Simulation summary

rhombohedral BiCdO3 (space group R3), temperature: 900, bands: hse06, doping: 19 | Boltzmann transport at a constant relaxation time (r2SCAN's bands fitted to HSE06's, with spin-orbit coupling) | Seebeck coefficient at 900 K and an electron concentration of 10¹⁹ cm⁻³ in the constant relaxation time approximation: -493 μV K⁻¹ | electron conductivity effective mass at 900 K and a carrier concentration of 10¹⁹ cm⁻³: 1.46 m_0 | Nv*K* for 10¹⁹ electrons/cm³ at T = 900 K: 1.1 | power factor S²σ at optimal electron doping at 900 K for a relaxation time of 10 fs: 27.3 μW/(cm K²) | best-axis power factor S²σ at optimal electron doping at 900 K for a relaxation time of 10 fs: 36.2 μW/(cm K²) | n-type power factor anisotropy at 900 K (best-axis peak over worst-axis value at the same doping): 1.6
BaPbHf2O6 (space group R3), temperature: 900, bands: hse06, doping: 19 | Boltzmann transport at a constant relaxation time (r2SCAN's bands fitted to HSE06's, with spin-orbit coupling) | Seebeck coefficient at 900 K and an electron concentration of 10¹⁹ cm⁻³ in the constant relaxation time approximation: -540 μV K⁻¹ | electron conductivity effective mass at 900 K and a carrier concentration of 10¹⁹ cm⁻³: 0.91 m_0 | Nv*K* for 10¹⁹ electrons/cm³ at T = 900 K: 3.8 | power factor S²σ at optimal electron doping at 900 K for a relaxation time of 10 fs: 65.2 μW/(cm K²) | best-axis power factor S²σ at optimal electron doping at 900 K for a relaxation time of 10 fs: 69.3 μW/(cm K²) | n-type power factor anisotropy at 900 K (best-axis peak over worst-axis value at the same doping): 1.2
Ge2TeSe (space group R3m), temperature: 900, bands: hse06, doping: 19 | Boltzmann transport at a constant relaxation time (r2SCAN's bands fitted to HSE06's, with spin-orbit coupling) | Seebeck coefficient at 900 K and an electron concentration of 10¹⁹ cm⁻³ in the constant relaxation time approximation: -375 μV K⁻¹ | electron conductivity effective mass at 900 K and a carrier concentration of 10¹⁹ cm⁻³: 0.23 m_0 | Nv*K* for 10¹⁹ electrons/cm³ at T = 900 K: 5.7 | power factor S²σ at optimal electron doping at 900 K for a relaxation time of 10 fs: 166.1 μW/(cm K²) | best-axis power factor S²σ at optimal electron doping at 900 K for a relaxation time of 10 fs: 177.1 μW/(cm K²) | n-type power factor anisotropy at 900 K (best-axis peak over worst-axis value at the same doping): 1.2
γ-LiBO2, temperature: 900, bands: hse06, doping: 19 | Boltzmann transport at a constant relaxation time (r2SCAN's bands fitted to HSE06's, with spin-orbit coupling) | Seebeck coefficient at 900 K and an electron concentration of 10¹⁹ cm⁻³ in the constant relaxation time approximation: -356 μV K⁻¹ | electron conductivity effective mass at 900 K and a carrier concentration of 10¹⁹ cm⁻³: 0.54 m_0 | Nv*K* for 10¹⁹ electrons/cm³ at T = 900 K: 1.0 | power factor S²σ at optimal electron doping at 900 K for a relaxation time of 10 fs: 15.7 μW/(cm K²) | best-axis power factor S²σ at optimal electron doping at 900 K for a relaxation time of 10 fs: 17.9 μW/(cm K²) | n-type power factor anisotropy at 900 K (best-axis peak over worst-axis value at the same doping): 1.2
trigonal CaMg5Sb4 (space group P-3m1), temperature: 900, bands: hse06, doping: 19 | Boltzmann transport at a constant relaxation time (r2SCAN's bands fitted to HSE06's, with spin-orbit coupling) | Seebeck coefficient at 900 K and an electron concentration of 10¹⁹ cm⁻³ in the constant relaxation time approximation: -416 μV K⁻¹ | electron conductivity effective mass at 900 K and a carrier concentration of 10¹⁹ cm⁻³: 0.34 m_0 | Nv*K* for 10¹⁹ electrons/cm³ at T = 900 K: 4.5 | power factor S²σ at optimal electron doping at 900 K for a relaxation time of 10 fs: 47.6 μW/(cm K²) | best-axis power factor S²σ at optimal electron doping at 900 K for a relaxation time of 10 fs: 68.7 μW/(cm K²) | n-type power factor anisotropy at 900 K (best-axis peak over worst-axis value at the same doping): 12.4
monoclinic Cu2Ga2TeS3 (space group C2), temperature: 900, bands: hse06, doping: 19 | Boltzmann transport at a constant relaxation time (r2SCAN's bands fitted to HSE06's, with spin-orbit coupling) | Seebeck coefficient at 900 K and an electron concentration of 10¹⁹ cm⁻³ in the constant relaxation time approximation: -236 μV K⁻¹ | electron conductivity effective mass at 900 K and a carrier concentration of 10¹⁹ cm⁻³: 0.24 m_0 | Nv*K* for 10¹⁹ electrons/cm³ at T = 900 K: 0.8 | power factor S²σ at optimal electron doping at 900 K for a relaxation time of 10 fs: 8.5 μW/(cm K²) | best-axis power factor S²σ at optimal electron doping at 900 K for a relaxation time of 10 fs: 8.9 μW/(cm K²) | n-type power factor anisotropy at 900 K (best-axis peak over worst-axis value at the same doping): 1.1
monoclinic InGa2Te3 (space group C2/m), temperature: 900, bands: hse06, doping: 19 | Boltzmann transport at a constant relaxation time (r2SCAN's bands fitted to HSE06's, with spin-orbit coupling) | Seebeck coefficient at 900 K and an electron concentration of 10¹⁹ cm⁻³ in the constant relaxation time approximation: -427 μV K⁻¹ | electron conductivity effective mass at 900 K and a carrier concentration of 10¹⁹ cm⁻³: 0.49 m_0 | Nv*K* for 10¹⁹ electrons/cm³ at T = 900 K: 2.6 | power factor S²σ at optimal electron doping at 900 K for a relaxation time of 10 fs: 47.4 μW/(cm K²) | best-axis power factor S²σ at optimal electron doping at 900 K for a relaxation time of 10 fs: 70.2 μW/(cm K²) | n-type power factor anisotropy at 900 K (best-axis peak over worst-axis value at the same doping): 2.7
monoclinic SrBiO3 (space group P21/c), temperature: 900, bands: hse06, doping: 19 | Boltzmann transport at a constant relaxation time (r2SCAN's bands fitted to HSE06's, with spin-orbit coupling) | Seebeck coefficient at 900 K and an electron concentration of 10¹⁹ cm⁻³ in the constant relaxation time approximation: -367 μV K⁻¹ | electron conductivity effective mass at 900 K and a carrier concentration of 10¹⁹ cm⁻³: 0.44 m_0 | Nv*K* for 10¹⁹ electrons/cm³ at T = 900 K: 1.5 | power factor S²σ at optimal electron doping at 900 K for a relaxation time of 10 fs: 39.4 μW/(cm K²) | best-axis power factor S²σ at optimal electron doping at 900 K for a relaxation time of 10 fs: 46.4 μW/(cm K²) | n-type power factor anisotropy at 900 K (best-axis peak over worst-axis value at the same doping): 1.6